Pd8SiSb2 [C2/m] | r2SCAN meta-GGA | Drude plasma energy ħΩ_p: 4.21 eV | r.m.s. Fermi speed: 6.26 ×10⁵ m/s | interconnect figure of merit ρλ: 18.9 ×10⁻¹⁶ Ω m² | ħω_p,min: 3.01 eV | largest intraband plasma frequency: 5.19 eV | product of bulk resistivity and mean free path (ρ_0λ) along the optimal axis: 13.5 ×10⁻¹⁶ Ω m²
ordered Au2In0.5Ga0.5Sn [Imma] | r2SCAN meta-GGA | Drude plasma energy ħΩ_p: 8.02 eV | r.m.s. Fermi speed: 11.4 ×10⁵ m/s | interconnect figure of merit ρλ: 9.33 ×10⁻¹⁶ Ω m² | ħω_p,min: 7.95 eV | largest intraband plasma frequency: 8.13 eV | product of bulk resistivity and mean free path (ρ_0λ) along the optimal axis: 9.30 ×10⁻¹⁶ Ω m²
BaLa2Ag2In2 [R-3m] | r2SCAN meta-GGA | Drude plasma energy ħΩ_p: 2.19 eV | r.m.s. Fermi speed: 2.88 ×10⁵ m/s | interconnect figure of merit ρλ: 32.2 ×10⁻¹⁶ Ω m² | ħω_p,min: 1.99 eV | largest intraband plasma frequency: 2.28 eV | product of bulk resistivity and mean free path (ρ_0λ) along the optimal axis: 30.0 ×10⁻¹⁶ Ω m²
Hf3Pd2Cu2As4 [Pm] | r2SCAN meta-GGA | Drude plasma energy ħΩ_p: 2.32 eV | r.m.s. Fermi speed: 3.13 ×10⁵ m/s | interconnect figure of merit ρλ: 30.3 ×10⁻¹⁶ Ω m² | ħω_p,min: 2.15 eV | largest intraband plasma frequency: 2.56 eV | product of bulk resistivity and mean free path (ρ_0λ) along the optimal axis: 25.9 ×10⁻¹⁶ Ω m²
MgNiRhZn [F-43m] | r2SCAN meta-GGA | Drude plasma energy ħΩ_p: 5.41 eV | r.m.s. Fermi speed: 5.90 ×10⁵ m/s | interconnect figure of merit ρλ: 11.5 ×10⁻¹⁶ Ω m²
Os2B3 [P63/mmc] | r2SCAN meta-GGA | Drude plasma energy ħΩ_p: 4.93 eV | r.m.s. Fermi speed: 7.28 ×10⁵ m/s | interconnect figure of merit ρλ: 15.8 ×10⁻¹⁶ Ω m² | ħω_p,min: 3.76 eV | largest intraband plasma frequency: 5.43 eV | product of bulk resistivity and mean free path (ρ_0λ) along the optimal axis: 13.5 ×10⁻¹⁶ Ω m²
YMn4Se8 [R-3m] | r2SCAN meta-GGA | Drude plasma energy ħΩ_p: 2.01 eV | r.m.s. Fermi speed: 3.23 ×10⁵ m/s | interconnect figure of merit ρλ: 42.2 ×10⁻¹⁶ Ω m² | ħω_p,min: 1.66 eV | largest intraband plasma frequency: 2.16 eV | product of bulk resistivity and mean free path (ρ_0λ) along the optimal axis: 37.7 ×10⁻¹⁶ Ω m²
HfZr2As2 [P4/mbm] | r2SCAN meta-GGA | Drude plasma energy ħΩ_p: 2.49 eV | r.m.s. Fermi speed: 3.66 ×10⁵ m/s | interconnect figure of merit ρλ: 32.1 ×10⁻¹⁶ Ω m² | ħω_p,min: 2.45 eV | largest intraband plasma frequency: 2.59 eV | product of bulk resistivity and mean free path (ρ_0λ) along the optimal axis: 29.0 ×10⁻¹⁶ Ω m²